Calculated properties

Formula & Space group & Case & measured & Method & Remark & Result \\
\hline
orthorhombic TaSi$_2$C$_3$ & Imm2, orthorhombic & (001) biaxial strain, ε = +3% & - & rev-vdW-DF2 & - & length of lattice vector a 2.870 Å; b-axis lattice constant 3.181 Å; lattice constant c 15.83 Å; crystal density 6.279 g/cc; average nearest-neighbor distance 1.847 Å; minimum distance from C to its nearest neighbors 1.679 Å \\
trigonal NiSiN$_2$ & P3m1, trigonal & - & - & DFT-LDA & doubtful: it includes the strain energy of another functional's geometry & formation energy from the elements -0.64 eV per atom \\
rhombohedral AlInO$_3$ & R3c, rhombohedral & - & - & MACE-MPA-0 (machine-learned potential) & - & compression modulus 167 GPa \\
beta-cristobalite SiO$_2$ & I$\bar{4}$2d, tetragonal & (001) biaxial strain, ε = +1.5% & unstrained SiO2 (α-tridymite): density 2.26 g/cm³; unstrained SiO2 (β-cristobalite, I-42d): a = 5.07, c = 7.17 Å & DFT (PBE) & - & length of lattice vector a 5.117 Å; lattice constant c 7.345 Å; crystal density 2.075 g/cc; average nearest-neighbor distance 1.625 Å; minimum distance from Si to its nearest neighbors 1.625 Å; longest Si–neighbour distance in the first coordination sphere 1.625 Å \\
tetragonal Nb$_2$PbCaO$_6$ & P4/mmm, tetragonal & - & - & SevenNet-0 (machine-learned potential) & - & volume per atom 13.5 A^3/atom \\
trigonal ScInCu$_2$O$_4$ & P$\bar{3}$m1, trigonal & - & - & rSCAN & - & theoretical energy band gap 1.08 eV \\
Pb2SnGe & P-4m2 & -2% uniaxial strain along [110] & - & r2SCAN meta-GGA & - & volume per atom 35.1 A^3/atom \\
monoclinic AlSc$_5$N$_6$ & P2/m, monoclinic & - & - & PET-MAD-S 1.6 (machine-learned potential) & - & compression modulus 205 GPa \\
trigonal La$_2$Au$_2$GeIn & P3m1, trigonal & uniaxial strain ε = +1% along [1$\bar{1}$00] & - & r2SCAN meta-GGA & - & theoretical energy band gap 0.00 eV \\
tetragonal MnNa$_2$GeS$_4$ & I$\bar{4}$2m, tetragonal & (110) biaxial strain, ε$_∥$ = -3.6%, ε$_⊥$ = 0 & - & DFT (PBEsol) & - & magnetization M 0.00 Bohr magnetons per atom \\
tetragonal Zr$_2$MgN$_3$Cl & P4/mmm, tetragonal & - & - & AM05 & - & compression modulus 164 GPa \\
CoCd3O4 & Pm & - & - & MACE-MPA-0 (machine-learned potential) & - & compression modulus 99 GPa \\